When the Si-precovered (2.6 adatoms/nm²) mixed Ni/Si termination of NiSi(111) with one Cl adatom added (lateral cell area: 1.16 nm²) is calculated with rev-vdW-DF2, the Bader charge on the adsorbate (net) is -0.73 e, the adsorption-induced work function shift Δφ is 0.19 eV and the largest harmonic frequency of the adsorbed species is 317 cm⁻¹.
We ran binary-encounter-Bethe (BEB) theory on Hartree-Fock orbitals with an ωB97M-V threshold on gaseous IF (name: iodine monofluoride) (remark: not checked against measurements) and found that its electron-impact total ionization cross section (TICS) at 12 eV is 0.499 Å², its electron-impact total ionization cross section (TICS) at 15 eV is 1.40 Å², its electron-impact total ionization cross section (TICS) at 20 eV is 2.62 Å², its electron-impact total ionization cross section (TICS) at 30 eV is 4.32 Å², its electron-impact total ionization cross section (TICS) at 50 eV is 5.58 Å² and its electron-impact total ionization cross section (TICS) at 70 eV is 5.78 Å².
When the reaction O-H* + (O)2Hf(C5H5)(NMe2)* → (O)3Hf(C5H5)* + HNMe2 (later ligand exchange; following O-H* + HfCp(NMe2)3 → O-Hf(C5H5)(NMe2)2* + HNMe2 and then O-H* + O-Hf(C5H5)(NMe2)2* → (O)2Hf(C5H5)(NMe2)* + HNMe2; the grafted Hf is bonded to three O of the surface) on hydroxylated monoclinic HfO2(-111), with 2.3 terminal OH and 2.3 bridging OH per nm² (1.31 nm² cell) is calculated with transition-state theory on r2SCAN+rVV10 (remark: this method missed its lab check on barriers; the products lie above the transition state), the log10[k(100 °C)/s⁻¹] is -3.6, the log10[k(200 °C)/s⁻¹] is -0.1, the log10[k(300 °C)/s⁻¹] is 2.2 and the log10[k(400 °C)/s⁻¹] is 3.9.
When tetragonal sodium aluminum silicide (NaAlSi) (P4/nmm) (r2SCAN lattice parameters and atomic positions) is calculated with LAK, the Fermi velocity averaged over the Fermi surface is 4.34 ×10⁵ m/s.
When the reaction PH3(g) → PH2* + H* (dissociative adsorption) at the two atoms of one dimer (bare Si and bare Si) on clean Si(001)-2×1 with a single C atom immediately beneath the site (lateral cell area of 2.36 nm²) is calculated with RPBE//r2SCAN+rVV10 (remark: not checked against measurements; the adsorbed state is at another site), the reactant adsorption energy (negative if bound) is -0.67 eV.
When F on Sb's site in AlSb (F-43m) is calculated with HSE06, the r$_{min}$(F–Al), charge state q = +2 is 1.92 Å, the displacement of F from the lattice site in charge state +2 is 1.12 Å, the r$_{min}$(F–Al), charge state q = 0 is 1.90 Å, the displacement of F from the lattice site in charge state 0 is 1.37 Å, the r$_{min}$(F–Al), charge state q = -2 is 1.80 Å and the displacement of F from the lattice site in charge state -2 is 1.33 Å.
When diffusion of the Al vacancy along the coincidence interface of RuAl(110) with Ti(0001) (10:18 surface unit cells, twist angle 5.3°, in-plane strain in Ti of -2.2% and -4.2%) is calculated with r²SCAN (remark: this method missed its lab check; an idealized interface; metastable, as the host can rebuild around the defect; not relaxed in its magnetic state), the defect formation energy at the boundary minus that of the same defect in bulk RuAl is -0.77 eV.
We ran PBEsol + Boltzmann transport with a constant mean free path on hexagonal zirconium osmium germanide (ZrOsGe) (P$\bar{6}$2m) (r2SCAN lattice parameters and atomic positions) (remark: not checked against measurements) and found that its three-axis average of the transverse orbital MR at a field-mean free path product of 100 T nm is 1.7 %, its three-axis average of the transverse orbital MR at a field-mean free path product of 1000 T nm is 52 %, its orbital Δρ$_∥$/ρ$_0$ averaged over three axes at Bℓ = 100 T·nm is 0.77 % and its orbital Δρ$_∥$/ρ$_0$ averaged over three axes at Bℓ = 1000 T·nm is 12 %.
When a C atom (bonded to O and W, and to 3 Ru of the surface; one of 2 alike) of intact adsorbed W(CO)6 on bare Ru(0001) (coverage 0.99 per nm²) is calculated with r2SCAN on r2SCAN+rVV10 geometries (remark: at best metastable, as a reacted form is lower), the ground-state Bader charge of C is 0.35 e, the QTAIM charge of C in the presence of the core hole, including the hole's charge is -0.33 e, the number of electrons gained by the adsorbate on core-hole formation from Bader analysis, which overestimates the charge transfer is 1.13 and the full span of initial-state C 1s XPS shifts within the set of like atoms (highest − lowest) is 0.18 eV.
When aqueous [CrF3(H2O)3] (octahedral, quartet) is calculated with ωB97M-V/SMD//B3LYP-D4 with no outer waters (remark: a structure keeps a stray imaginary mode), the lowest Wiberg index of any chromium–fluorine bond is 0.46, the greatest Wiberg index W(Cr–F) is 0.51, the WBI_min(Cr–OH2) is 0.26 and the Cr–H₂O Wiberg bond order (highest value) is 0.30.
When an O atom (bonded to 2 In and 1 Zn; to 3 In without the defect; 2.53 Å from the defect) at interstitial H (charge +1; as a hydroxyl; nearest metals Zn at 2.5 Å, In at 2.6 Å, In at 2.6 Å, In at 2.7 Å and Ga at 2.9 Å) in low-density amorphous InGaZnO$_4$ (5.53 g/cm³) is calculated with r²SCAN (remark: not checked against measurements; a learned potential made the glass; without the cell's charged background, about 0.2 eV higher per unit of positive charge; with the core hole its sign may differ), the initial-state oxygen 1s core-electron binding energy minus its mean value in the film without defects is -0.48 eV and the initial-state ΔBE(O 1s) vs. the same atom without the defect is 0.02 eV.
When the reaction BC* → B* + C* on Al/Rh-terminated RhAl(110) is calculated with optB88-vdW//rev-vdW-DF2 (remark: not checked against measurements), the energy change of the surface reaction, each species adsorbed on its own is 0.78 eV.
We ran r2SCAN with half a core hole on the mean spectrum of 8 random O atoms in a-In–Ga–Zn–O with cation ratio In:Ga:Zn = 5:1:3 (non-defective cell, melt-quench realization 2, spectrum broadened by 1 eV, photon energies calibrated using the experimental ZnO peak) (remark: not checked against measurements; a learned potential made the glass) and found that its cross-section at the top of the only O K-edge NEXAFS peak is 1.03 Mb.
When the gas-phase dissociation SnMe2Br2⁺ → SnMe2Br⁺ + Br is calculated with ωB97M-V//ωB97X-D3(BJ) (remark: not checked against measurements), the 0 K dissociation energy is 0.91 eV.
When polar orthorhombic (Pca2_1) Hf$_{0.5}$Zr$_{0.5}$O$_2$, Al on 6.25% of cation sites, Ge on 3.12% of cation sites, compensating O vacancies on 1.56% of O sites (cell and ions relaxed to zero stress, single Zr$_{15}$Hf$_{14}$Al$_2$GeO$_{63}$ SQS cell) is calculated with HSE06 (remark: not checked against measurements; the polar phase is strongly distorted), the a-axis lattice constant is 5.264 Å, the unit-cell parameter b is 5.004 Å and the cell parameter c is 5.055 Å.
When Si2Cl6 adsorbed on hydroxylated monoclinic ZrO2(-111), with 4.5 bridging OH per nm² (coverage 0.75 per nm², intact) is calculated with r2SCAN+rVV10 (remark: partly dissociated, with a bond stretched by over 18%; a bond of the surface opens), the Bader charge on the adsorbate (net, positive for electron loss) is 0.08 e and the change in vacuum level on adsorption is 1.16 eV.
We ran optB88-vdW//rev-vdW-DF2 on the reaction Co(CO)3(NO)* → Co(CO)3* + NO* on Si-terminated CoSi2(111) precovered with 2.7 O per nm² (1.12 nm² cell) (remark: this method puts whole depositions too far uphill; the surface itself rearranges) and found that its energy change of the surface reaction, each species adsorbed on its own is -2.00 eV.
We ran r²SCAN on the point defect $\mathrm{Mn_{Al}}$ in sapphire (Al$_2$O$_3$) and found that its Bader charge on Mn for defect charge state q = +1 is 2.01 e, its Bader charge on Mn for defect charge state q = 0 is 1.82 e and its Bader charge on Mn for defect charge state q = -1 is 1.48 e.
We ran HSE06 + one-dimensional multiphonon theory on the point defect $\mathrm{Bi_{Si}}$ in β-Si$_3$N$_4$ (total spin moment of 1 μB in the 0 charge state and 0 μB in the -1 charge state, with a metastable structure in the 0 charge state) (remark: it has rearranged away from the named sites; one charge is never the lowest (negative U); from an extrapolated curve; other routes probably dominate; near or past the s-wave limit, so it only shows fast capture; such values missed their lab check badly, and real capture can be far faster) and found that its direct multiphonon-emission cross section for valence-band hole capture at 300 K, q = -1 is 3.1e-15 cm², its direct multiphonon-emission cross section for valence-band hole capture at 150 K, q = -1 is 5.2e-15 cm², its direct multiphonon-emission cross section for valence-band hole capture at 450 K, q = -1 is 2.9e-15 cm², its hole capture coefficient C$_p$ at 300 K by direct multiphonon capture, initial charge state -1 is 3.6e-08 cm³/s and its local Arrhenius activation energy of the cross-section for capturing a hole at charge -1, near 300 K is -0.01 eV.
When an F atom (bonded to Zr; one of 4 alike) of gaseous zirconium tetrafluoride (ZrF4) (isolated-molecule calculation) is calculated with r2SCAN+rVV10, the F–Zr bond length is 1.90 Å.
When interstitial Co diffusion in trigonal tantalum nitride (Ta$_2$N) (P$\bar{3}$1m) is calculated with PBEsol on r2SCAN geometries (remark: not checked against measurements), the migration energy in the (001) plane is 1.92 eV, the barrier to long-range 3D migration is 2.64 eV and the highest saddle-point energy along the Co diffusion path relative to bulk Co is 5.39 eV.
When the dissociation of adsorbed CH$_2$CO into adsorbed CH$_2$C and O on Rh(211) is calculated with optB88-vdW//rev-vdW-DF2 (remark: not checked against measurements), the energy change of the surface reaction, each species adsorbed on its own is -0.22 eV.
We ran r2SCAN ΔSCF on a vacancy of Ge next to interstitial H in rutile GeO2 (P42/mnm) (charge -3, atom: O with 1 H at 0.99 Å and 2 Ge at 1.88 to 1.89 Å, 1.0 Å from the defect) (remark: such values missed their lab check) and found that its ΔBE(O 1s) vs. defect-free bulk is -0.09 eV, its initial-state term of ΔE$_B$(O 1s) (defective minus perfect crystal) is -0.66 eV and its ΔE$_B$(O 1s) due to final-state effects (vs. the pristine host) is 0.57 eV.
When ruthenium in place of aluminum at an asymmetric 52.2° Σ75 (3 $\bar{4}$ 0)/(2 $\bar{1}$1 10) grain boundary in RuAl with the CsCl structure (antisite coverage 1.5 atoms/nm², most stable arrangement identified) is calculated with PBEsol + Landauer transport (remark: the same calculation in r2SCAN missed its lab check on pure metals' clean boundaries; without spin, though a magnetic state lies lower), the resistance–area product (RA) is 1.30 fΩ m², the electron reflection coefficient R (mean), (3 $\bar{4}$ 0) side incidence is 63.9 %, the electron reflection coefficient R (mean), (2 $\bar{1}$1 10) side incidence is 64.0 % and the Landauer conductance per unit cross-sectional area is 0.4918 ×10¹⁵ S/m².
When an O atom (bonded to 3 Ga and 1 Zn; 4.00 Å from the defect) at interstitial H (charge +1; as a hydroxyl; nearest metals Ga at 2.5 Å, Zn at 2.6 Å, Ga at 2.8 Å, Ga at 3.4 Å and Zn at 3.5 Å) in amorphous oxide of Ga and Zn in the atomic ratio 5:1 is calculated with r²SCAN (remark: not checked against measurements; a learned potential made the glass; includes a lasting rearrangement of the glass; without the cell's charged background, about 0.2 eV higher per unit of positive charge; with the core hole its sign may differ), the initial-state oxygen 1s core-electron binding energy minus its mean value in the film without defects is 1.11 eV and the initial-state ΔBE(O 1s) vs. the same atom without the defect is 0.17 eV.
When fcc Au ((001) surface orientation, in-plane transport direction orthogonal to [110], no grain boundaries, purely diffuse surface scattering) is calculated with r2SCAN + a Boltzmann size-effect model, the 295 K resistivity of a 5 nm-thick film is 8.67 μΩ-cm, the 295 K resistivity of a 10 nm-thick film is 6.25 μΩ-cm and the 295 K resistivity of a 20 nm-thick film is 4.72 μΩ-cm.
When the reaction SnOI$_2$(g) → SnI$_2$(g) + O(g) is calculated with PBE0-D3(BJ)//ωB97X-D3(BJ) (remark: not checked against measurements), the ΔE$_{diss}$(0 K) is 2.43 eV.
We ran rev-vdW-DF2 on a single As_Al defect in the first atomic layer of CoAl(110) (Al/Co termination) and found that its As z-coordinate relative to the top atoms of the clean slab (positive towards vacuum) is 0.09 Å, its As displacement from the ideal lattice site is 0.09 Å, its minimum As–Co interatomic distance is 2.40 Å, its minimum As–Al interatomic distance is 2.87 Å, its Bader effective charge of As is -0.35 e and its maximum host-atom displacement Δr$_{max}$ is 0.08 Å.
We ran r2SCAN+rVV10 on Si$_2$Cl$_6$ adsorption on Si(100)-2×1 with a single Cl on each atom of every dimer (non-dissociative adsorption, θ = 0.85 nm⁻²) and found that its closest-contact distance between adsorbate Cl and surface Cl atoms not bonded to each other is 3.62 Å, its largest change in Si-Si bond length on adsorption is 0.032 Å and its largest-magnitude change in Si-Cl bond length on adsorption (signed) is 0.004 Å.
When gaseous V(NiPr2)4 is calculated with ωB97M-V//PBE0-D3(BJ), the ground-state spin multiplicity (2S+1) is 2.
We ran HSE06 on a Hf atom (bonded to 6 O at 1.92 to 2.39 Å; 0.7 Å into the amorphous HfO2 from the interface) in a stack of a-HfO$_2$-coated a-SiO$_2$ (model structure 2) (remark: one small model of the interface) and found that its ground-state IAO charge of Hf is 1.58 e.
When the reaction Ti(CH3CH(CH3)O)(NH)* → Ti(CH3CH(CH3)OH)N* on N/Ti-terminated TiN(100) is calculated with rev-vdW-DF2 (remark: this method missed its lab check), the E$_a$ from the adsorbed reactant is 2.28 eV.